Relaxed structures from a DFT study of N on Si's site near the interface of pseudomorphic Si0.75Ge0.25 on Si(001)

They can include metastable forms and reference structures, such as a clean host or a free molecule. Learned potentials proposed many of the starting structures, and made any amorphous part.

A periodic cell (Ge30NSi209, net moment 1 μB), relaxed in r2SCAN:
240
Lattice="12.174 0 0 0 12.174 0 0 0 32.9198" pbc="T T T"
Si 7.915 0.598 0.691
Si 11.563 1.853 0.696
Si 3.037 3.032 0.713
Si 6.68 4.286 0.693
Ge 10.344 5.473 0.719
Si 1.829 6.684 0.713
Si 5.471 7.926 0.709
Ge 9.121 9.134 0.717
Ge 0.629 10.309 0.695
Si 4.27 11.566 0.718
Ge 0.014 0.023 2.094
Si 3.661 1.214 2.086
Ge 7.311 2.441 2.089
Si 10.971 3.629 2.113
Si 2.409 4.848 2.069
Si 6.107 6.106 2.062
Si 9.751 7.306 2.126
Si 1.231 8.478 2.115
Si 4.858 9.737 2.093
Si 8.473 10.974 2.094
Ge 4.253 5.488 3.449
Si 7.913 6.701 3.448
Si 1.867 0.601 3.476
Si 5.473 1.79 3.47
Si 9.166 3.02 3.486
Si 0.608 4.265 3.471
Si 11.583 7.885 3.485
Si 3.044 9.127 3.476
Si 6.673 10.343 3.472
Ge 10.309 11.558 3.504
Si 7.296 8.503 4.806
Si 10.975 9.699 4.84
Si 2.471 10.964 4.837
Si 9.724 1.232 4.903
Ge 1.219 2.422 4.883
Ge 4.876 3.616 4.889
Ge 8.536 4.866 4.866
Si 0.008 6.066 4.869
Si 3.616 7.309 4.854
Si 6.093 12.168 4.851
Si 7.894 0.625 6.239
Si 1.829 6.665 6.239
Ge 5.484 7.863 6.227
Ge 9.137 9.065 6.217
Ge 0.625 10.35 6.234
Si 4.269 11.598 6.216
Si 11.542 1.806 6.28
Si 3.044 3.028 6.302
Si 6.715 4.236 6.279
Si 10.387 5.448 6.267
Si 3.674 1.202 7.646
Si 7.311 2.421 7.641
Si 2.438 4.856 7.639
Si 9.725 7.232 7.635
Si 1.214 8.48 7.597
Ge 4.89 9.769 7.618
Ge 8.542 10.958 7.632
Si 0.008 0.008 7.655
Si 10.965 3.627 7.651
Si 6.085 6.028 7.651
Si 1.844 0.602 9.005
Si 5.499 1.821 9.019
Si 9.136 3.009 9.016
Si 0.623 4.236 9.012
Si 4.268 5.401 9.017
Si 7.91 6.632 9.001
Ge 11.56 7.893 9.016
Ge 3.014 9.118 9.014
Si 6.718 10.335 9.027
Si 10.384 11.552 9.037
Si 9.739 1.185 10.386
Si 1.262 2.423 10.376
Si 4.864 3.596 10.428
Si 8.496 4.823 10.374
Si 0.031 6.045 10.388
Ge 3.673 7.239 10.415
Ge 7.323 8.489 10.407
Si 10.963 9.74 10.427
Si 2.39 10.958 10.391
Ge 6.148 12.169 10.431
Si 8.001 0.582 11.85
Ge 11.597 1.769 11.754
Si 3.037 2.978 11.815
Si 6.7 4.225 11.772
Ge 10.334 5.489 11.754
Si 1.823 6.626 11.784
Si 5.5 7.85 11.815
Si 9.152 9.144 11.809
Si 0.621 10.309 11.786
Ge 4.229 11.548 11.791
Si 7.323 2.419 13.149
Si 1.262 8.471 13.114
Si 3.575 1.146 13.237
Ge 10.956 3.627 13.18
Si 2.457 4.825 13.156
Si 6.117 6.04 13.168
Si 9.723 7.324 13.161
Ge 4.891 9.691 13.21
Si 0.015 12.111 13.172
Si 8.605 10.927 13.25
Ge 5.466 1.792 14.541
Si 9.096 3.042 14.549
Si 0.653 4.207 14.517
Si 4.285 5.441 14.52
Si 7.93 6.692 14.538
Ge 11.592 7.926 14.523
Si 1.766 0.437 14.635
Si 3.018 9.064 14.562
Si 6.746 10.34 14.574
Si 10.476 11.489 14.641
Ge 9.695 1.186 15.926
Ge 1.208 2.373 15.928
Si 4.871 3.653 15.923
Si 8.525 4.873 15.912
Ge 0.047 6.032 15.907
Si 3.716 7.266 15.888
Si 7.427 8.543 15.917
Si 5.99 12.101 15.939
Si 2.163 10.689 16.046
Si 11.323 9.735 16.07
N 0.761 9.898 16.94
Si 7.821 0.573 17.303
Si 11.516 1.859 17.324
Si 3.055 3.053 17.291
Si 6.696 4.271 17.273
Si 10.336 5.488 17.285
Si 1.885 6.721 17.265
Si 5.545 7.936 17.252
Si 9.299 9.18 17.285
Si 4.097 11.491 17.277
Si 1.164 8.722 18.302
Si 3.633 1.209 18.634
Si 7.285 2.44 18.638
Si 2.437 4.891 18.641
Si 6.091 6.104 18.628
Si 9.738 7.321 18.638
Si 4.876 9.741 18.628
Si 8.529 10.956 18.645
Si 10.933 3.689 18.665
Si 12.113 0.144 18.758
Si 11.608 8.031 19.862
Si 2.952 9.205 19.864
Si 1.818 0.663 20.023
Si 5.459 1.836 19.994
Si 9.107 3.061 20.006
Si 0.603 4.303 19.994
Si 4.257 5.508 19.99
Si 7.907 6.719 19.994
Si 6.694 10.357 19.993
Si 10.311 11.605 20.033
Si 0.019 6.186 21.282
Si 3.583 7.367 21.277
Si 10.952 9.763 21.335
Si 2.423 10.983 21.333
Si 6.084 0.017 21.354
Si 9.715 1.257 21.386
Si 1.207 2.49 21.375
Si 4.859 3.677 21.352
Si 8.51 4.897 21.355
Si 7.29 8.539 21.357
Si 7.892 0.635 22.734
Si 11.557 1.861 22.723
Si 3.039 3.083 22.727
Si 6.683 4.286 22.715
Si 10.361 5.541 22.666
Si 1.816 6.737 22.696
Si 5.426 7.952 22.671
Si 9.126 9.15 22.705
Si 0.6 10.375 22.703
Si 4.249 11.584 22.703
Si 6.051 6.124 24.049
Si 12.167 0.026 24.073
Si 3.643 1.24 24.069
Si 7.288 2.465 24.085
Si 10.956 3.709 24.054
Si 2.425 4.913 24.071
Si 9.732 7.329 24.067
Si 1.207 8.553 24.07
Si 4.856 9.762 24.068
Si 8.518 10.976 24.075
Si 1.82 0.632 25.435
Si 5.464 1.846 25.44
Si 9.128 3.081 25.423
Si 0.602 4.294 25.433
Si 4.249 5.508 25.435
Si 7.892 6.72 25.414
Si 11.556 7.936 25.434
Si 3.034 9.155 25.434
Si 6.687 10.363 25.43
Si 10.343 11.588 25.437
Si 6.079 0.016 26.795
Si 9.736 1.249 26.791
Si 1.21 2.462 26.794
Si 4.855 3.674 26.796
Si 8.503 4.894 26.789
Si 12.164 6.112 26.802
Si 3.643 7.329 26.799
Si 7.298 8.538 26.793
Si 10.951 9.761 26.8
Si 2.429 10.98 26.799
Si 7.908 0.627 28.153
Si 11.562 1.848 28.161
Si 3.036 3.063 28.162
Si 6.684 4.273 28.158
Si 10.333 5.494 28.155
Si 1.82 6.715 28.163
Si 5.474 7.926 28.156
Si 9.124 9.146 28.159
Si 0.606 10.364 28.161
Si 4.256 11.581 28.163
Si 0 0.017 29.521
Si 3.647 1.235 29.526
Si 7.293 2.445 29.523
Si 10.948 3.67 29.528
Si 2.429 4.888 29.525
Si 6.074 6.097 29.522
Si 9.728 7.315 29.52
Si 1.216 8.54 29.527
Si 4.869 9.749 29.518
Si 8.518 10.975 29.521
Si 1.825 0.618 30.89
Si 5.472 1.835 30.897
Si 9.12 3.047 30.888
Si 0.609 4.274 30.888
Si 4.253 5.488 30.896
Si 7.9 6.703 30.881
Si 11.56 7.916 30.877
Si 3.052 9.134 30.888
Si 6.691 10.359 30.884
Si 10.349 11.581 30.881
Si 8.494 4.872 32.239
Si 0.016 6.103 32.248
Si 7.274 8.522 32.242
Si 10.951 9.742 32.222
Si 2.471 10.967 32.241
Si 6.085 0.003 32.258
Si 9.74 1.224 32.259
Si 1.216 2.444 32.254
Si 4.855 3.659 32.264
Si 3.648 7.31 32.268

A periodic cell (Ge30NSi209, net moment 1 μB), relaxed in r2SCAN:
240
Lattice="12.174 0 0 0 12.174 0 0 0 32.9198" pbc="T T T"
Si 7.915 0.599 0.692
Si 11.563 1.855 0.696
Si 3.038 3.034 0.713
Si 6.681 4.287 0.693
Ge 10.345 5.476 0.717
Si 1.831 6.685 0.711
Si 5.472 7.926 0.707
Ge 9.123 9.135 0.717
Ge 0.629 10.31 0.693
Si 4.27 11.565 0.717
Ge 0.006 0.024 2.093
Si 3.653 1.214 2.085
Ge 7.304 2.442 2.089
Si 10.962 3.632 2.112
Si 2.401 4.85 2.068
Si 6.101 6.107 2.061
Si 9.745 7.308 2.126
Si 1.224 8.479 2.113
Si 4.852 9.736 2.091
Si 8.467 10.976 2.095
Ge 4.242 5.495 3.447
Si 7.904 6.707 3.448
Si 1.855 0.61 3.474
Si 5.462 1.795 3.469
Si 9.154 3.028 3.487
Si 0.593 4.276 3.469
Si 11.573 7.894 3.486
Si 3.033 9.133 3.473
Si 6.662 10.347 3.47
Ge 10.299 11.567 3.506
Si 7.28 8.509 4.807
Si 10.959 9.707 4.841
Si 2.451 10.97 4.832
Si 6.074 12.172 4.848
Si 9.707 1.241 4.905
Ge 1.196 2.433 4.877
Ge 4.856 3.622 4.887
Ge 8.518 4.874 4.868
Si 12.162 6.076 4.872
Si 3.598 7.314 4.851
Si 7.871 0.633 6.236
Si 1.808 6.678 6.24
Ge 5.461 7.873 6.224
Ge 9.118 9.078 6.219
Ge 0.605 10.364 6.234
Si 4.244 11.61 6.21
Si 11.521 1.825 6.282
Si 3.014 3.047 6.295
Si 6.691 4.246 6.279
Si 10.363 5.465 6.272
Si 3.631 1.219 7.629
Si 7.281 2.428 7.636
Si 2.41 4.871 7.643
Si 9.692 7.248 7.644
Si 1.188 8.494 7.597
Ge 4.857 9.779 7.611
Ge 8.515 10.97 7.633
Si 12.153 0.024 7.655
Si 10.942 3.647 7.657
Si 6.051 6.038 7.65
Si 1.811 0.622 9.006
Si 5.445 1.847 8.994
Si 9.106 3.02 9.008
Si 0.597 4.261 9.025
Si 4.235 5.425 9.027
Si 7.865 6.65 9.004
Ge 11.533 7.911 9.018
Ge 2.983 9.137 9.017
Si 6.678 10.35 9.018
Si 10.355 11.572 9.038
Ge 6.073 0.02 10.39
Si 9.712 1.206 10.388
Si 1.231 2.441 10.384
Si 4.828 3.611 10.426
Si 8.454 4.83 10.361
Si 0.004 6.074 10.404
Ge 3.632 7.263 10.429
Ge 7.255 8.505 10.412
Si 10.928 9.757 10.426
Si 2.349 10.978 10.393
Ge 10.29 5.491 11.734
Si 7.91 0.628 11.784
Ge 11.574 1.786 11.773
Si 3.006 3.002 11.823
Si 6.661 4.246 11.769
Si 1.788 6.671 11.818
Si 9.101 9.154 11.781
Si 0.581 10.335 11.793
Ge 4.183 11.571 11.792
Si 5.433 7.891 11.855
Si 7.296 2.443 13.144
Si 9.654 7.319 13.126
Si 8.466 10.964 13.137
Si 3.549 1.168 13.243
Ge 10.937 3.658 13.19
Si 2.429 4.853 13.163
Si 6.068 6.056 13.169
Si 1.212 8.523 13.158
Si 12.158 12.12 13.197
Ge 4.776 9.735 13.269
Ge 5.449 1.82 14.545
Si 0.632 4.264 14.535
Si 4.245 5.473 14.537
Si 7.884 6.688 14.532
Ge 11.511 7.917 14.488
Si 10.291 11.546 14.49
Si 9.081 3.055 14.551
Si 6.689 10.354 14.56
Si 1.754 0.475 14.665
Si 2.896 9.147 14.693
Si 10.812 9.729 15.822
Ge 9.72 1.196 15.914
Ge 1.226 2.429 15.922
Si 4.866 3.685 15.93
Si 8.515 4.878 15.91
Ge 0.015 6.088 15.933
Si 3.645 7.295 15.909
Si 7.283 8.512 15.893
Si 6.061 12.147 15.935
Si 2.231 10.878 16.251
Si 7.879 0.575 17.306
Si 11.623 1.664 17.303
Si 3.059 3.112 17.308
Si 6.701 4.274 17.28
Si 10.351 5.407 17.291
Si 1.818 6.866 17.3
Si 5.466 7.929 17.27
Si 9.106 9.093 17.26
Si 4.233 11.576 17.307
N 1.058 10.497 17.621
Si 1.257 8.893 18.507
Si 0.247 11.894 18.506
Si 7.324 2.438 18.637
Si 11.001 3.554 18.638
Si 2.427 4.977 18.644
Si 6.103 6.109 18.634
Si 9.774 7.284 18.621
Si 8.558 10.927 18.636
Si 3.689 1.266 18.657
Si 4.908 9.764 18.654
Si 11.632 8.027 19.884
Si 10.477 11.496 19.891
Si 1.869 0.604 19.986
Si 5.515 1.845 20.014
Si 9.161 3.026 19.992
Si 0.627 4.277 19.983
Si 4.28 5.505 20.001
Si 7.943 6.703 19.991
Si 3.071 9.178 19.996
Si 6.741 10.348 20.011
Si 9.827 1.173 21.281
Si 1.241 2.442 21.334
Si 8.554 4.87 21.342
Si 0.043 6.159 21.275
Si 3.664 7.33 21.348
Si 6.127 0.006 21.36
Si 4.895 3.673 21.359
Si 7.333 8.52 21.366
Si 10.979 9.737 21.357
Si 2.489 10.985 21.38
Si 7.986 0.595 22.677
Si 11.596 1.831 22.695
Si 3.067 3.046 22.705
Si 6.729 4.272 22.712
Si 10.391 5.524 22.666
Si 1.843 6.711 22.699
Si 5.496 7.926 22.714
Si 9.157 9.134 22.722
Si 0.64 10.36 22.709
Si 4.309 11.581 22.737
Si 7.354 2.429 24.045
Si 10.987 3.679 24.035
Si 0.026 0.011 24.071
Si 3.682 1.232 24.082
Si 2.449 4.877 24.059
Si 6.108 6.095 24.072
Si 9.765 7.308 24.074
Si 1.238 8.531 24.073
Si 4.899 9.745 24.087
Si 8.552 10.962 24.078
Si 1.85 0.618 25.436
Si 5.521 1.832 25.423
Si 9.163 3.062 25.413
Si 0.627 4.268 25.424
Si 4.277 5.482 25.425
Si 7.935 6.702 25.434
Si 11.587 7.92 25.438
Si 3.064 9.137 25.436
Si 6.724 10.355 25.442
Si 10.375 11.576 25.438
Si 6.106 0.007 26.798
Si 9.762 1.235 26.791
Si 1.234 2.445 26.795
Si 4.895 3.655 26.786
Si 8.537 4.871 26.793
Si 0.016 6.09 26.797
Si 3.668 7.306 26.793
Si 7.329 8.525 26.8
Si 10.976 9.746 26.801
Si 2.452 10.964 26.798
Si 7.93 0.62 28.156
Si 11.584 1.837 28.162
Si 3.066 3.049 28.152
Si 6.71 4.264 28.159
Si 10.36 5.479 28.158
Si 1.843 6.7 28.158
Si 5.495 7.914 28.153
Si 9.149 9.138 28.165
Si 0.627 10.354 28.162
Si 4.276 11.573 28.161
Si 0.014 0.006 29.522
Si 3.662 1.225 29.525
Si 7.309 2.437 29.526
Si 10.966 3.657 29.531
Si 2.45 4.873 29.519
Si 6.091 6.087 29.521
Si 9.746 7.303 29.52
Si 1.232 8.526 29.523
Si 4.883 9.738 29.515
Si 8.533 10.967 29.523
Si 1.836 0.613 30.89
Si 5.482 1.83 30.897
Si 9.132 3.043 30.89
Si 0.626 4.266 30.886
Si 4.266 5.482 30.893
Si 7.912 6.7 30.88
Si 11.573 7.91 30.876
Si 3.063 9.128 30.885
Si 6.701 10.354 30.883
Si 10.36 11.577 30.884
Si 8.498 4.868 32.239
Si 0.023 6.097 32.245
Si 7.28 8.518 32.241
Si 10.956 9.736 32.221
Si 2.475 10.961 32.239
Si 9.744 1.22 32.26
Si 1.222 2.438 32.255
Si 4.859 3.655 32.263
Si 3.653 7.305 32.265
Si 6.088 12.172 32.258

A periodic cell (Ge30NSi209, charge +1), relaxed in r2SCAN:
240
Lattice="12.174 0 0 0 12.174 0 0 0 32.9198" pbc="T T T"
Si 7.917 0.6 0.691
Si 11.565 1.856 0.696
Si 3.04 3.034 0.713
Si 6.683 4.288 0.692
Ge 10.347 5.476 0.717
Si 1.833 6.686 0.712
Si 5.474 7.928 0.708
Ge 9.124 9.136 0.717
Ge 0.632 10.311 0.693
Si 4.272 11.567 0.717
Ge 0.011 0.026 2.092
Si 3.658 1.216 2.085
Ge 7.309 2.444 2.088
Si 10.967 3.634 2.111
Si 2.406 4.851 2.068
Si 6.105 6.109 2.06
Si 9.75 7.309 2.125
Si 1.229 8.481 2.113
Si 4.857 9.739 2.092
Si 8.471 10.977 2.094
Ge 4.248 5.496 3.446
Si 7.909 6.709 3.446
Si 1.861 0.611 3.473
Si 5.468 1.798 3.468
Si 9.16 3.03 3.485
Si 0.599 4.277 3.469
Si 11.578 7.895 3.484
Si 3.038 9.135 3.472
Si 6.668 10.351 3.471
Ge 10.304 11.568 3.503
Si 6.083 0.003 4.849
Si 7.287 8.512 4.804
Si 10.966 9.709 4.839
Si 2.459 10.973 4.831
Si 9.715 1.243 4.903
Ge 1.206 2.435 4.877
Ge 4.864 3.625 4.886
Ge 8.526 4.876 4.866
Si 12.169 6.077 4.87
Si 3.605 7.317 4.85
Si 7.881 0.639 6.236
Si 1.816 6.68 6.238
Ge 5.47 7.875 6.222
Ge 9.126 9.079 6.215
Ge 0.613 10.367 6.231
Si 4.253 11.613 6.209
Si 11.529 1.827 6.279
Si 3.025 3.049 6.295
Si 6.701 4.248 6.277
Si 10.371 5.466 6.27
Si 3.646 1.221 7.631
Si 7.295 2.436 7.64
Si 2.42 4.874 7.641
Si 6.062 6.04 7.648
Si 9.702 7.251 7.639
Si 1.198 8.497 7.592
Ge 4.867 9.782 7.608
Ge 8.525 10.973 7.628
Si 12.164 0.027 7.65
Si 10.952 3.65 7.654
Si 1.821 0.626 9.001
Si 5.462 1.849 8.998
Si 9.12 3.029 9.014
Si 0.607 4.263 9.021
Si 4.247 5.426 9.023
Si 7.878 6.652 9.002
Ge 11.543 7.913 9.013
Ge 2.994 9.14 9.012
Si 6.692 10.355 9.015
Si 10.364 11.576 9.032
Ge 6.091 0.017 10.396
Si 9.724 1.209 10.385
Si 1.245 2.445 10.379
Si 4.84 3.615 10.424
Si 8.467 4.843 10.37
Si 0.018 6.079 10.398
Ge 3.645 7.267 10.423
Ge 7.262 8.506 10.406
Si 10.939 9.761 10.416
Si 2.362 10.981 10.384
Ge 10.315 5.5 11.744
Si 7.932 0.634 11.794
Ge 11.583 1.796 11.764
Si 3.017 3.007 11.819
Si 6.673 4.249 11.77
Si 1.804 6.668 11.81
Si 9.115 9.159 11.775
Si 0.591 10.338 11.781
Ge 4.193 11.576 11.787
Si 5.446 7.891 11.853
Si 7.3 2.446 13.147
Si 9.652 7.335 13.132
Si 1.236 8.528 13.137
Si 8.468 10.95 13.143
Si 3.558 1.173 13.236
Ge 10.945 3.657 13.192
Si 2.44 4.855 13.163
Si 6.074 6.057 13.167
Si 0.005 12.128 13.18
Ge 4.782 9.736 13.258
Ge 5.451 1.823 14.545
Si 9.084 3.061 14.549
Si 0.642 4.258 14.531
Si 4.254 5.473 14.539
Si 7.893 6.684 14.537
Ge 11.561 7.899 14.497
Si 10.316 11.584 14.495
Si 6.687 10.362 14.563
Si 1.76 0.485 14.655
Si 2.908 9.141 14.686
Si 10.714 9.687 15.755
Ge 9.702 1.211 15.931
Ge 1.226 2.427 15.925
Si 4.865 3.684 15.934
Si 8.516 4.875 15.917
Ge 0.027 6.064 15.949
Si 3.662 7.297 15.907
Si 7.29 8.517 15.878
Si 6.04 12.147 15.938
Si 2.204 10.87 16.226
Si 7.857 0.576 17.31
Si 11.614 1.675 17.302
Si 3.058 3.109 17.311
Si 6.698 4.273 17.284
Si 10.35 5.4 17.297
Si 1.832 6.857 17.301
Si 5.48 7.934 17.282
Si 9.104 9.092 17.31
Si 4.205 11.567 17.308
N 0.93 10.457 17.524
Si 1.222 8.878 18.486
Si 0.208 11.888 18.489
Si 7.314 2.44 18.645
Si 10.996 3.553 18.649
Si 6.101 6.106 18.64
Si 9.772 7.263 18.641
Si 3.678 1.261 18.658
Si 2.425 4.97 18.65
Si 4.895 9.766 18.657
Si 8.539 10.944 18.654
Si 11.622 8.019 19.897
Si 10.461 11.496 19.905
Si 1.851 0.588 19.972
Si 5.503 1.841 20.017
Si 9.153 3.024 19.999
Si 0.624 4.273 19.988
Si 4.275 5.504 20.004
Si 7.933 6.698 20.004
Si 3.044 9.18 19.98
Si 6.723 10.346 20.021
Si 9.817 1.175 21.292
Si 1.23 2.43 21.329
Si 0.037 6.151 21.284
Si 3.647 7.332 21.341
Si 6.118 0.008 21.367
Si 4.886 3.671 21.361
Si 8.547 4.865 21.351
Si 7.323 8.519 21.372
Si 10.971 9.734 21.364
Si 2.476 10.981 21.377
Si 7.977 0.594 22.685
Si 11.59 1.829 22.7
Si 3.057 3.038 22.703
Si 6.719 4.268 22.716
Si 10.383 5.52 22.674
Si 1.836 6.708 22.703
Si 5.481 7.926 22.712
Si 9.148 9.132 22.728
Si 0.633 10.357 22.713
Si 4.297 11.578 22.737
Si 10.982 3.676 24.041
Si 0.02 0.009 24.075
Si 3.674 1.229 24.083
Si 7.346 2.428 24.051
Si 2.442 4.871 24.059
Si 6.096 6.094 24.072
Si 9.758 7.306 24.078
Si 1.231 8.529 24.076
Si 4.89 9.745 24.088
Si 8.545 10.96 24.084
Si 1.844 0.617 25.439
Si 5.513 1.829 25.425
Si 9.157 3.06 25.418
Si 0.622 4.267 25.428
Si 4.27 5.478 25.426
Si 7.925 6.701 25.434
Si 11.58 7.919 25.441
Si 3.057 9.135 25.439
Si 6.716 10.353 25.445
Si 10.37 11.575 25.442
Si 6.101 0.006 26.801
Si 9.757 1.234 26.794
Si 1.23 2.444 26.798
Si 4.889 3.653 26.788
Si 8.531 4.871 26.794
Si 0.011 6.089 26.799
Si 3.663 7.304 26.794
Si 7.323 8.524 26.801
Si 10.971 9.745 26.804
Si 2.448 10.962 26.8
Si 7.926 0.619 28.158
Si 11.58 1.836 28.165
Si 3.062 3.048 28.155
Si 6.705 4.262 28.16
Si 10.355 5.478 28.159
Si 1.838 6.699 28.16
Si 5.49 7.912 28.154
Si 9.144 9.137 28.166
Si 0.624 10.353 28.164
Si 4.272 11.571 28.163
Si 0.013 0.006 29.524
Si 3.66 1.224 29.527
Si 7.307 2.436 29.527
Si 10.964 3.658 29.533
Si 2.448 4.873 29.521
Si 6.089 6.087 29.522
Si 9.744 7.303 29.521
Si 1.23 8.525 29.525
Si 4.881 9.737 29.516
Si 8.531 10.967 29.525
Si 1.835 0.613 30.891
Si 5.481 1.83 30.898
Si 9.131 3.043 30.89
Si 0.624 4.267 30.887
Si 4.265 5.482 30.895
Si 7.911 6.699 30.881
Si 11.572 7.91 30.877
Si 3.062 9.128 30.886
Si 6.7 10.354 30.883
Si 10.359 11.577 30.884
Si 8.499 4.869 32.239
Si 0.024 6.098 32.246
Si 7.281 8.518 32.241
Si 10.957 9.737 32.222
Si 2.477 10.962 32.24
Si 9.745 1.22 32.261
Si 1.223 2.439 32.255
Si 4.861 3.655 32.263
Si 3.655 7.306 32.266
Si 6.09 12.173 32.258
